Simulation summary

Compound & Case & Method & Remark & Isotropic ⁶⁷Zn hyperfine coupling [MHz] & Principal ⁶⁷Zn hyperfine value (smallest in size) [MHz] & Principal ⁶⁷Zn hyperfine value (middle in size) [MHz] & Principal ⁶⁷Zn hyperfine value (largest in size) [MHz] \\
\hline
gallium zinc oxide (amorphous, 1 Ga per 2 Zn) & Zn atom (neighbours O at 1.92, 1.95 and 2.04 Å; nearest metal Zn at 2.66 Å; 1.81 Å from the defect) with the most spin in its sphere at an O vacancy holding one H (charge 0; as H on metal; the missing O was bonded to 4 Zn; nearest metals Zn at 1.5 Å, Zn at 1.6 Å, Zn at 1.8 Å, Zn at 2.4 Å and Zn at 3.5 Å) & r2SCAN meta-GGA & not checked against measurements; a learned potential made the glass; the isotropic part lacks core polarization; this form is never the stable one in HSE06 & 368 & 354 & 358 & 391 \\
gallium zinc oxide (amorphous, 1 Ga per 5 Zn) & Zn atom (neighbours O at 1.89 and 1.95 Å; nearest metal Zn at 2.65 Å; 2.07 Å from the defect) with the most spin in its sphere at an O vacancy holding one H (charge 0; as H on metal; the missing O was bonded to 4 Zn; nearest metals Zn at 1.9 Å, Zn at 2.0 Å, Zn at 2.1 Å, Zn at 2.4 Å and Zn at 3.6 Å) & HSE06 on r²SCAN geometries & not checked against measurements; a learned potential made the glass; the isotropic part lacks core polarization; this form is never the stable one in HSE06 & 452 & 440 & 443 & 474 \\